DFT results

[r2SCAN] rhombohedral SmCu(CN2)2 (space group R-3m): mean atomic volume = 16.5 A^3/atom
[r2SCAN+U+rVV10] V2OF8 (space group Cc): mean atomic volume = 12.1 A^3/atom